crystal, case, theory, remark, result
reconstructed clean β-Ga2O3(010) surface after replacement of 10.2 O atoms per nm² with 2 F each, "reaction O(surface) + F2(g) → 2 F(surface) + 1/2 O2(g), 1.37 nm^2 surface supercell", rev-vdW-DF2//r²SCAN+rVV10, "not checked against measurements; a rebuilt layer, which a real surface needn't reach", "integral reaction energy at this coverage, averaged from zero coverage -4.35 eV"
"initially bare Ni(100), after adsorbing 4.2 S per nm²", "reaction S(g) → S(surface), 0.96 nm² cell", RPBE//r²SCAN+rVV10, r2SCAN+rVV10 missed its lab check; its electronic state is in doubt, "integral reaction energy at this coverage, averaged from zero coverage -5.31 eV"
"initially bare α-MoO3(010), after replacing 7.0 O per nm² by 2 F each", "reaction O(surface) + F2(g) → 2 F(surface) + 1/2 O2(g), 1.29 nm² cell", RPBE//r²SCAN+rVV10, "not checked against measurements; a rebuilt layer, which a real surface needn't reach; the slab may be too thin", "integral reaction energy at this coverage, averaged from zero coverage -3.66 eV"
"β-Si3N4(0001) with surface densities of 6.0 nm⁻² NH2 and 6.0 nm⁻² NH, following replacement of 6.0 nm⁻² NH2 with F", "reaction NH2(surface) + HF(g) → F(surface) + NH3(g), 1.50 nm^2 surface supercell", RPBE//r²SCAN+rVV10, not checked against measurements, "integral reaction energy at this coverage, averaged from zero coverage -1.09 eV; ΔEr averaged over the coverage interval starting at 4.0 nm⁻² and ending at this coverage -0.98 eV"
a-HfO2 (6.7 OH/nm²) with 0.8 HCl/nm² adsorbed, "reaction HCl(g) → HCl(surface, split or whole), 1.20 nm^2 surface supercell", rev-vdW-DF2//r²SCAN+rVV10, "not checked against measurements; a rebuilt layer, which a real surface needn't reach; one patch of a glass that a learned potential made", "integral reaction energy at this coverage, averaged from zero coverage -1.58 eV"
surface-hydroxylated m-ZrO2(-111) having 4.5 bridging hydroxyls (OH) per nm² and then taking up 6.0 HCl/nm², "reaction HCl(g) → HCl(surface, split or whole), 1.33 nm^2 surface supercell", rev-vdW-DF2//r²SCAN+rVV10, "not checked against measurements; a rebuilt layer, which a real surface needn't reach", "integral reaction energy at this coverage, averaged from zero coverage -1.17 eV; ΔEr averaged over the coverage interval starting at 4.5 nm⁻² and ending at this coverage -0.44 eV"
"initially bare NiSi(010), in the setting Pnma, whose b is the shortest axis, after adsorbing 0.9 I per nm²", "reaction 1/2 I2(g) → I(surface), 1.13 nm² cell", rev-vdW-DF2//r²SCAN+rVV10, not checked against measurements; the starting surface has a lower form, "integral reaction energy at this coverage, averaged from zero coverage -1.61 eV"
"initially bare TiN(100), after adsorbing 22.4 H per nm²", "reaction 1/2 H2(g) → H(surface), 0.71 nm² cell", r²SCAN+rVV10, "not checked against measurements; a rebuilt layer, which a real surface needn't reach", "integral reaction energy at this coverage, averaged from zero coverage 0.03 eV; ΔEr averaged over the coverage interval starting at 16.8 nm⁻² and ending at this coverage 0.11 eV"
"germanium (100) surface, initially bare with p(2×2) buckled dimers, with 9.4 × 10¹⁴ O atoms/cm² adsorbed", "reaction 1/2 O2(g) → O(surface), 1.28 nm^2 surface supercell", HSE06//r²SCAN+rVV10, "r2SCAN+rVV10 missed its lab check on metals; a rebuilt layer, which a real surface needn't reach", "integral reaction energy at this coverage, averaged from zero coverage -2.63 eV; ΔEr averaged over the coverage interval starting at 6.2 nm⁻² and ending at this coverage -2.71 eV"
"initially bare Al(110), after adsorbing 13.3 Br per nm²", "reaction HBr(g) → Br(surface) + 1/2 H2(g), 0.90 nm² cell", RPBE//r²SCAN+rVV10, "r2SCAN+rVV10 missed its lab check; a rebuilt layer, which a real surface needn't reach", "integral reaction energy at this coverage, averaged from zero coverage -1.03 eV"
Si(110) with one H on every top Si atom after H→Br exchange of 0.8 per nm², "reaction H(surface) + HBr(g) → Br(surface) + H2(g), 1.25 nm^2 surface supercell", r²SCAN+rVV10, this method missed its lab check on metals, "integral reaction energy at this coverage, averaged from zero coverage -0.89 eV"
"Si0.5Ge0.5(100), with OH on each dimer's Si and H on its Ge, on alternate sides of the row, after replacing 2.4 OH per nm² by Cl", "reaction OH(surface) + HCl(g) → Cl(surface) + H2O(g), 1.23 nm^2 surface supercell", HSE06//r²SCAN+rVV10, r2SCAN+rVV10 missed its lab check on metals; one random arrangement of the alloy, "integral reaction energy at this coverage, averaged from zero coverage -0.23 eV; ΔEr averaged over the coverage interval starting at 1.6 nm⁻² and ending at this coverage -0.22 eV"
"initially bare AlN(10-10), after replacing 4.3 N per nm² by 3 Br each", "reaction N(surface) + 3/2 Br2(g) → 3 Br(surface) + 1/2 N2(g), 0.93 nm² cell", RPBE//r²SCAN+rVV10, "not checked against measurements; a rebuilt layer, which a real surface needn't reach", "integral reaction energy at this coverage, averaged from zero coverage -2.78 eV"
"initially bare Cu(111), after adsorbing 9.1 N per nm²", "reaction N(g) → N(surface), 0.66 nm² cell", r²SCAN+rVV10, "this method missed its lab check; a rebuilt layer, which a real surface needn't reach", "integral reaction energy at this coverage, averaged from zero coverage -3.97 eV"
rearranged F-containing amorphous Al2O3 after adsorption of 5.4 HF/nm², "reaction HF(g) → HF(surface, split or whole), 1.11 nm^2 surface supercell", RPBE//r²SCAN+rVV10, "not checked against measurements; a rebuilt layer, which a real surface needn't reach; one patch of a glass that a learned potential made", "integral reaction energy at this coverage, averaged from zero coverage -0.77 eV; ΔEr averaged over the coverage interval starting at 3.6 nm⁻² and ending at this coverage -0.52 eV"
"initially bare Ir(111), after adsorbing 15.7 N per nm²", "reaction 1/2 N2(g) → N(surface), 0.76 nm² cell", r²SCAN+rVV10, "this method missed its lab check; a rebuilt layer, which a real surface needn't reach", "integral reaction energy at this coverage, averaged from zero coverage 0.66 eV; ΔEr averaged over the coverage interval starting at 11.8 nm⁻² and ending at this coverage 1.24 eV"